Calculated properties

formula & space group & system & theory & remark & result \\
\hline
h-BN & P63/mmc & B on N's site next to Be on B's site & HSE06 & B_N–Be_B(+3) may not be converged; B_N(+1) may not be converged & binding energy E$_{b}$ for p-type limit, E$_{F}$ = E$_{v}$ (positive = bound) 5.90 eV \\
HfO$_{2}$ & Pca2$_{1}$ & complex formed by a fluorine atom occupying an oxygen lattice site and an yttrium atom occupying a hafnium lattice site & r²SCAN & - & lowest total energy found for defects 3.26 Å apart minus that of the nearest pair in the 0 charge state 0.29 eV; lowest total energy found for defects 3.52 Å apart minus that of the nearest pair in the 0 charge state 0.25 eV; lowest total energy found for defects 4.02 Å apart minus that of the nearest pair in the 0 charge state 0.25 eV; lowest total energy found for defects 4.34 Å apart minus that of the nearest pair in the 0 charge state 0.17 eV; lowest total energy found for defects 4.46 Å apart minus that of the nearest pair in the 0 charge state 0.23 eV; lowest total energy found for defects 4.75 Å apart minus that of the nearest pair in the 0 charge state 0.24 eV \\
Y$_{3}$Au$_{3}$Sb$_{4}$ & I-43d & (100) slab, top layer YAu, then 2 Sb, from the bulk band edges & HSE06 & - & ionization energy 5.1 eV \\
Ba$_{2}$YGaTe$_{5}$ & Cmc2$_{1}$ & vacant barium site, Wyck. 4a, frac. coords. 0 0.13 0.36 & HSE06 & further charges may be stable & (0/+2) thermodynamic transition level above the valence band edge 0.33 eV; (0/+2) thermodynamic transition level below the conduction band edge 0.75 eV; (-2/0) thermodynamic transition level above the valence band edge 0.56 eV; (-2/0) thermodynamic transition level below the conduction band edge 0.52 eV \\
wurtzite AlN & P6$_{3}$mc & complex formed by a sulfur atom occupying a nitrogen lattice site and a titanium atom occupying an aluminum lattice site & PBE0 & at or just beyond a band edge in HSE06 & (-1/0) thermodynamic transition level above the valence band edge 6.13 eV; (-1/0) thermodynamic transition level below the conduction band edge 0.19 eV \\
EuZnGe & P63/mmc & neutral Zn vacancy, Zn-rich & r²SCAN & - & E$_{form}$ 1.2 eV \\
wollastonite (CaSiO$_{3}$) & P-1 & lanthanum atom occupying a calcium lattice site, Wyckoff 2i, at 0.26 0.43 0.7 in direct coordinates & r2SCAN with HSE06 band edges & further charges may be stable & unpaired electron number in the q = +1 state 0.00; unpaired electron number in the q = 0 state 1 \\
LuBiO$_{3}$ & Pnma & vacant lutetium site, in the growth environment that most promotes this defect & r2SCAN with HSE06 band edges & - & formation energy at the VBM for charge state -3 5.73 eV \\
beta-Si$_{3}$N$_{4}$ & P6$_{3}$/m & complex formed by a carbon atom occupying a silicon lattice site and a vacant nitrogen site & PBE0 & C_Si–v_N(-3) can rearrange into a lower defect; C_Si–v_N can rearrange into a lower defect & binding energy E$_{b}$ for C$_{\mathrm{Si}}^{-2}$ + Va$_{\mathrm{N}}^{-1}$ -> (C$_{\mathrm{Si}}$-Va$_{\mathrm{N}}$)$^{-3}$ (positive = bound) 1.65 eV \\
ordered ZnTe$_{0.25}$Se$_{0.75}$ & P-43m & interstitial selenium, in the growth environment that most promotes this defect & r2SCAN+rVV10 with HSE06 band edges & - & midgap formation energy 2.38 eV \\
KLaS$_{2}$ & R-3m & vacant lanthanum site & r2SCAN+rVV10 with HSE06 band edges & further charges may be stable & (+1/+3) thermodynamic transition level above the valence band edge 0.69 eV; (+1/+3) thermodynamic transition level below the conduction band edge 2.80 eV; (-2/+1) thermodynamic transition level above the valence band edge 1.38 eV; (-2/+1) thermodynamic transition level below the conduction band edge 2.11 eV; (-3/-2) thermodynamic transition level above the valence band edge 1.72 eV; (-3/-2) thermodynamic transition level below the conduction band edge 1.77 eV \\
ordered AgAlTe$_{1.5}$S$_{0.5}$ & C2 & - & r2SCAN+rVV10 with HSE06 band edges & - & p-type doping limit above the VBM -0.03 eV; n-type pinning energy below the conduction band minimum 1.01 eV \\
melilite-type Sr$_{2}$ZnSi$_{2}$O$_{7}$ & - & vacant oxygen site, crystallographic site 4e at (0.36, 0.86, 0.74), synthesis conditions most favoring the defect & r2SCAN with HSE06 band edges & further charges may be stable & midgap formation energy 2.34 eV \\
PdSeO$_{3}$ & P2$_{1}$/m & electron self-trapping & r2SCAN+rVV10 & - & E$_{trap}$ 0.21 eV; depth of the level below the bottom of the conduction band 0.74 eV; lattice distortion energy 0.53 eV; barrier height for site-to-site hopping 0.15 eV \\
4H-SiC & - & complex formed by a boron atom occupying a silicon lattice site and a boron atom occupying a silicon lattice site & HSE06 & - & binding energy E$_{b}$ for B$_{\mathrm{Si}}^{0}$ + B$_{\mathrm{Si}}^{0}$ -> (B$_{\mathrm{Si}}$-B$_{\mathrm{Si}}$)$^{0}$ (positive = bound) 0.91 eV; binding energy E$_{b}$ for B$_{\mathrm{Si}}^{-1}$ + B$_{\mathrm{Si}}^{0}$ -> (B$_{\mathrm{Si}}$-B$_{\mathrm{Si}}$)$^{-1}$ (positive = bound) 0.26 eV; binding energy E$_{b}$ for B$_{\mathrm{Si}}^{-1}$ + B$_{\mathrm{Si}}^{-1}$ -> (B$_{\mathrm{Si}}$-B$_{\mathrm{Si}}$)$^{-2}$ (positive = bound) -0.57 eV \\
La$_{2}$SiO$_{5}$ & C2/c & fluorine atom occupying an oxygen lattice site, Wyckoff position 4e at (0, 0.25, 0.25) & r2SCAN with HSE06 band edges & - & (0/+1) thermodynamic transition level above the valence band edge 4.97 eV; (0/+1) thermodynamic transition level below the conduction band edge 0.59 eV \\
Y3Zn9Al2 & Immm & (011) surface, ending in half a plane of Zn over Zn and YZnAl & r²SCAN & - & surface energy σ 1.3 J/m^2 \\
UTeS & Pnma & (100) slab, top layer Te, then S & r²SCAN & - & surface relaxation Δz of the outer Te atoms (relative to the slab center, outward positive) -0.02 angstrom \\
SbN2F5 & Immm & (011) surface, ending in N over N, from the bulk band edges & HSE06 & - & ionization energy 11.9 eV \\
M-type YTaO$_{4}$ & - & interstitial oxygen & r2SCAN with HSE06 band edges & - & emission FWHM at 300 K for hole capture in charge state -1 0.81 eV \\
Mo$_{3}$SeBr$_{7}$ & P3m1 & - & HSE06 & - & computed electronic band gap of a single layer 2.32 eV \\
SrNiRuO$_{6}$ & C2 & (001) slab, top layer a half layer of Sr, then 3 O & r2SCAN+U & - & computed E$_{g}$(surface) 0.20 eV \\
BaMg3TiN4 & Cm & Ti vacancy & r2SCAN with HSE06 band edges & further charges may be stable & emission FWHM at 300 K for electron capture in charge state -2 0.44 eV \\
Mn$_{2}$InCr$_{3}$Se$_{8}$ & R-3m & (10-10) slab, top layer a half layer of Cr$_{2}$Se$_{4}$, then Se & r²SCAN & - & surface relaxation Δz of the outer Cr atoms (relative to the slab center, outward positive) -1.95 angstrom; surface relaxation Δz of the outer Se atoms (relative to the slab center, outward positive) -0.19 angstrom \\